DFT (r2SCAN) predicts that BaAg9In4 (space group I4/mcm, No. 140) has a volume of 21.4 Å³ per atom.